DFT results

At the HSE06+D3(BJ) level, CdI2-type ZrTe2 (+3% axial strain along [11-20] at fixed cross-section) shows a calculated band gap of 0.00 eV.
At the PET-OMat-S+D3(BJ) (machine-learned potential) level, 3R-AgAlO2 (biaxially strained by +1% in the (0001) plane) shows an energy difference ΔE with respect to the unstrained lattice of 2.422 meV/atom and a direction-averaged in-plane stress σip (positive for tension) of 3.428 GPa.